[DFT (r2SCAN)] LiPd6B (space group R-3): ρ_calc = 9.75 g/cm³, E_hull (compound itself excluded from the hull) = -17 meV per atom, atomisation energy per atom = 4.34 eV atom⁻¹, Fermi-level density of states = 0.32 per eV per atom
[DFT-PBE] UTaB4 (space group Cmmm): ρ_calc = 11.77 g/cm³, E_hull (compound itself excluded from the hull) = 77 meV per atom, atomisation energy per atom = 7.13 eV atom⁻¹, Fermi-level density of states = 0.85 per eV per atom
[DFT (r2SCAN)] Ra2BaWO6 (space group Fm-3m): ρ_calc = 8.14 g/cm³, E_hull (compound itself excluded from the hull) = 17 meV per atom, atomisation energy per atom = 5.82 eV atom⁻¹
[r2SCAN+U] AgCoF4 (space group Cmmm): ρ_calc = 4.86 g/cm³, E_hull (compound itself excluded from the hull) = 27 meV per atom
[DFT (r2SCAN)] perovskite CaZrS3 (space group Pnma): ρ_calc = 3.39 g/cm³, E_hull (compound itself excluded from the hull) = 29 meV per atom, atomisation energy per atom = 5.36 eV atom⁻¹
[optB86b-vdW] Ba2SbI (space group R-3m): ρ_calc = 4.87 g/cm³, E_hull (compound itself excluded from the hull) = -16 meV per atom
[DFT (r2SCAN)] K2FeN2 (space group Ibam): ρ_calc = 3.18 g/cm³, atomisation energy per atom = 3.30 eV atom⁻¹
[DFT-PBE] SrGeO3 (space group P212121): ρ_calc = 4.43 g/cm³, E_hull (compound itself excluded from the hull) = 37 meV per atom, atomisation energy per atom = 5.21 eV atom⁻¹ [experiment: SrGeO3 (triclinic, P-1): density 4.47 g/cm³ (direct density measurement)]